{"compound": "wurtzite Al0.67Sc0.33N with Zn on 12.5% of the cation sites and compensating vacancies on 4.17% of the N sites", "system": "cell and ions relaxed to zero stress, single Al26Sc16Zn6N46 SQS cell", "method": "DFT (PBEsol)", "longitudinal wave velocity along the c axis at constant electric displacement [km s⁻¹]": 7.63}
{"compound": "decomposition of chemisorbed or physisorbed Ti(NH)Cl to surface-bound Ti(NH) and Cl on N/Ti-terminated TiN(100)", "method": "harmonic transition-state theory on rev-vdW-DF2", "remark": "this method missed its lab check on barriers", "log10 of the forward rate constant in s⁻¹ at 200 °C": -2.7, "log10 of the forward rate constant in s⁻¹ at 300 °C": 0.0, "log10 of the forward rate constant in s⁻¹ at 400 °C": 1.9, "log10(k_rev/s⁻¹) at 300 °C, per site at unit coverages": 11.9}
{"compound": "reaction Ni(dmap)* + H* → Ni* + Hdmap* on Ni-terminated δ-Ni2Si(100) (axes b < a < c)", "system": "Hdmap: 1-dimethylamino-2-propanol, dmap: 1-dimethylamino-2-propoxide", "method": "rev-vdW-DF2", "remark": "this method puts whole depositions too far uphill", "energy of reaction with all species adsorbed separately [eV]": 0.29}
{"compound": "slab model of the orthorhombic Pca21 HfO2 (001) surface (free-standing, 6 cation layers)", "system": "polar axis c, 1×2 cell, with 2 × (OH⁻ added on the positive face and H⁺ added on the negative face), doped with 1 Al for Hf and 1 F for O per 52 Å² cell, dopants in the outermost cation layer at the polarization's positive face", "method": "r2SCAN+rVV10", "remark": "not checked against measurements", "nearest Al–F separation [Å]": 1.86, "average bond vector change in regions remote from the dopants [Å]": 0.00}
{"compound": "NiCl2 (bulk)", "space_group": "R-3m", "system": "etch reaction NiCl2(s) + 2 SMe2(g) → NiCl2(SMe2)2(g)", "method": "rev-vdW-DF2//r2SCAN+rVV10", "remark": "only r2SCAN+rVV10 has a lab check's verdict; another spin state is close in energy", "overall energy of reaction per atom etched [eV]": 0.02}
{"compound": "monoclinic ZrO2", "system": "Ta at the Zr position, charge +1, atom: Zr with 7 O at 2.05 to 2.25 Å, 3.9 Å from the defect", "method": "r2SCAN ΔSCF", "remark": "such values missed their lab check, which had only other elements", "Zr 3d core-level binding energy shift from the defect-free crystal [eV]": 0.24, "Zr 3d BE shift due to initial-state effects, relative to the perfect lattice [eV]": 0.25, "core-hole screening component of the zirconium 3d XPS chemical shift vs. the defect-free crystal [eV]": -0.01}
{"compound": "HfF4 (100)", "system": "reaction Hf* + 4 F* + 4 HBr(g) → Hf vacancy + HfBr4(g) + 4 HF(g) at a top Hf atom (originally bonded to 6 F), surface unit cell of 1.52 nm²", "method": "ωB97M-V//r2SCAN+rVV10", "remark": "r2SCAN+rVV10 missed its lab check on which materials etch", "overall energy of reaction per atom etched [eV]": 4.45}
{"compound": "pair of neutral F and Br atoms in vacuum", "system": "vs. Ecm, classical scattering on the repulsive part of V(r), lowest state found", "method": "scalar-relativistic ωB97M-V", "remark": "not checked against measurements", "MTCS at 100 eV [Å²]": 2.61, "MTCS at 300 eV [Å²]": 1.61, "MTCS at 1000 eV [Å²]": 0.775, "MTCS at 3000 eV [Å²]": 0.348}
{"compound": "the reaction COH* → CO* + H* on Al/Sc-terminated Al3Sc(111)", "method": "r2SCAN+rVV10//rev-vdW-DF2", "remark": "the same calculation in rev-vdW-DF2 missed its lab check", "activation energy from the adsorbed reactant [eV]": 0.63}
{"compound": "low-density a-InGaZnO4 model with ρ = 5.53 g·cm⁻³", "system": "O atom (bonded to 1 In and 2 Ga; 3.73 Å from the defect) at interstitial H (charge -1; as a hydroxyl; nearest metals Ga at 2.4 Å, Zn at 2.5 Å, Ga at 2.7 Å, In at 2.9 Å and Zn at 3.0 Å)", "method": "HSE06 on r2SCAN geometries", "remark": "such values missed their lab check; a learned potential made the glass; metals trap two of the electrons, and in HSE06 such forms are almost never as stable as charge +1; includes a lasting rearrangement of the glass", "nuclear quadrupole coupling constant C_Q of ¹⁷O [MHz]": 4.19}
{"compound": "amorphous In-Ga-Zn oxide (In:Ga:Zn = 4:2:3)", "system": "O atom (bonded to 3 In at 2.09 to 2.15 Å) (the lower in coupling of 2 such), defect-free, quenched sample 3", "method": "LAK on r2SCAN geometries", "remark": "such values missed their lab check; a learned potential made the glass", "nuclear quadrupole coupling constant C_Q of ¹⁷O [MHz]": 5.02}
{"compound": "TaN", "space_group": "#187", "system": "Mo impurity, element-rich limits at μi = μi(pure element) or where a vacancy formation energy reaches zero, other compounds neglected", "method": "RPBE on r2SCAN geometries", "remark": "the same calculation in r2SCAN missed its lab check", "equilibrium activation energy for diffusion by the Ta vacancy mechanism, relative to its most stable site (Ta-rich limit) [eV]": 6.21, "Q (V_Ta mechanism, equilibrium, N-rich, from the most stable site) [eV]": 4.32}
{"compound": "ion-pair production in the gas phase (e + SiCl3(OH) → SiCl2(OH)⁺ + Cl⁻ + e)", "method": "CCSD(T)//ωB97X-D3(BJ)", "remark": "not checked against measurements", "thermochemical reaction threshold ΔE(0 K) [eV]": 8.77}
{"compound": "clean Si0.75Ge0.25(001)-2×1", "system": "reaction Si2H6(g) → Si2H5* + H* (dissociative adsorption) at the two atoms of one dimer (bare Si and bare Si), 2.41 nm² cell", "method": "transition-state theory on r2SCAN+rVV10", "remark": "this method missed its lab check on barriers; one random arrangement of the alloy", "base-10 logarithm of the per-site rate (s⁻¹, per free site) of barrier crossing from the gas at 1 Torr and 400 °C": 3.9, "base-10 logarithm of the per-site rate (s⁻¹, per free site) of barrier crossing from the gas at 1 Torr and 600 °C": 3.3, "base-10 logarithm of the per-site rate (s⁻¹, per free site) of barrier crossing from the gas at 1 Torr and 800 °C": 3.0, "base-10 logarithm of the per-site rate (s⁻¹, per free site) of barrier crossing from the gas at 1 Torr and 1000 °C": 2.8, "log10 of the rate constant in s⁻¹ from the adsorbed state at 400 °C": 10.3, "log10 of the rate constant in s⁻¹ from the adsorbed state at 600 °C": 10.6}
{"compound": "Si_C defect near the polar-face SiO2/4H-SiC interface", "system": "6.4 Å into the 4H-SiC from interface 1, the Si face, (0001), of 4H-SiC against SiO2, at a site bonded to 4 Si, Fermi level at the VBM of 4H-SiC, against Si and graphite", "method": "r2SCAN meta-GGA", "remark": "one site in one model; not checked against measurements", "defect formation energy in charge state +2 [eV]": 4.39, "defect formation energy in charge state +1 [eV]": 4.08, "defect formation energy in charge state 0 [eV]": 4.17}
{"compound": "rutile GeO2", "system": "germanium–oxygen divacancy, charge -1, spin 1/2, about Cs symmetry, nucleus: Ge with 6 O at 1.78 to 1.95 Å, 3.34 Å from the atom with the most spin, mean of 2 alike", "method": "HSE06 hybrid DFT", "⁷³Ge NQCC (eQV_zz/h) [MHz]": 43.9, "quadrupolar asymmetry parameter ηQ": 0.50, "N↑ − N↓ in the atom's Voronoi cell [electrons]": -0.001}
{"compound": "otherwise H-covered Si(001)-2×1", "system": "reaction SiCl4(g) → SiCl3* + Cl* (dissociative adsorption; SiCl3 goes to the Ge atom and Cl to the Si atom) at the two atoms of one dimer (bare Si and bare Ge), 2.36 nm² cell", "method": "HSE06-D3(BJ)//r2SCAN+rVV10", "remark": "not checked against measurements", "adsorption energy prior to reaction, negative for binding [eV]": -0.57, "energy of the product relative to the separated reactants [eV]": -2.61}
{"compound": "amorphous InGaZnO_x (In/Ga/Zn molar ratio 1/3/6)", "system": "O atom (neighbours Zn at 1.91 Å (which has 3 O), Zn at 1.93 Å (4 O), Zn at 2.00 Å (4 O), Zn at 2.01 Å (3 O); 3.84 Å from the defect) at an O vacancy holding one H (charge 0; as H on metal; the missing O was bonded to 1 Ga and 3 Zn; nearest metals Zn at 1.8 Å, Ga at 1.9 Å, Zn at 2.2 Å, Zn at 2.7 Å and Zn at 3.5 Å)", "method": "LAK on r2SCAN geometries", "remark": "not checked against measurements; a learned potential made the glass; it may ionize in a larger cell; this form is never the stable one in HSE06", "¹⁷O a_iso [MHz]": -94.0, "principal ¹⁷O HFCC (smallest in magnitude) [MHz]": -81.0, "principal ¹⁷O hyperfine coupling constant of intermediate magnitude [MHz]": -82.0, "largest-magnitude principal value of the ¹⁷O hyperfine tensor [MHz]": -118}
{"compound": "CHCHCHCCCHO* + O* -> CHCHCHCCCO* + OH* on Ru (10-11)", "method": "r2SCAN+rVV10//rev-vdW-DF2", "remark": "the same calculation in rev-vdW-DF2 missed its lab check", "activation energy relative to the separately adsorbed reactants [eV]": 1.96}
{"compound": "fragmentation of adsorbed RuO(OH) into RuO and OH adspecies on Al-terminated RuAl(100)", "method": "RPBE//rev-vdW-DF2", "activation energy from the adsorbed reactant [eV]": 0.66}
{"compound": "an adatom of K on free-standing monolayer 1T-ZrS2", "method": "HSE06 hybrid DFT", "q at EF = E_VBM + Eg/2 [e]": 1, "upper limit of the stable charge-state range [e]": 1, "stable charge state, min. [e]": 0.00}
{"compound": "F interstitial in 5:1:6 (In:Ga:Zn) amorphous In-Ga-Zn oxide", "system": "fluorine incorporated as fluoride, binding zinc at 2.20 Å and two indium atoms at 2.21 and 2.26 Å, defect charge -1", "method": "r2SCAN meta-GGA", "remark": "a learned potential made the glass", "highest defect-mode frequency in the harmonic, fixed-host approximation [1/cm]": 347, "Bader charge of that F [e]": -0.80}
{"compound": "InMe3 adsorbed on bare Al(111)", "system": "not dissociated, surface concentration 0.91E14 cm-2", "method": "r2SCAN+rVV10", "remark": "at best metastable, as a reacted form is lower in r2SCAN+rVV10", "shortest In-Al bond length between adsorbate and surface [Å]": 3.16, "largest Δd(In-C) on adsorption [Å]": 0.038}
{"compound": "geminal-silanol-terminated α-quartz SiO2(0001) (9.7 OH nm⁻²)", "system": "etch step (*O)2SiF2 + COF2(g) → (*O)SiF3 + *OCOF (COF2 breaking the Si-O back bond), 1.44 nm² supercell", "method": "transition-state theory on r2SCAN+rVV10", "remark": "this method missed its lab check on barriers", "log10 reaction rate (s⁻¹ per free site, from gas, 1 Torr, 25 °C)": -36.5, "log10 reaction rate (s⁻¹ per free site, from gas, 1 Torr, 250 °C)": -21.0, "log10 reaction rate (s⁻¹ per free site, from gas, 1 Torr, 600 °C)": -12.6, "log10 of the rate constant in s⁻¹ for reaction from the adsorbed state at 25 °C": -32.2, "log10 of the rate constant in s⁻¹ for reaction from the adsorbed state at 250 °C": -14.0, "log10 of the rate constant in s⁻¹ for reaction from the adsorbed state at 600 °C": -4.4}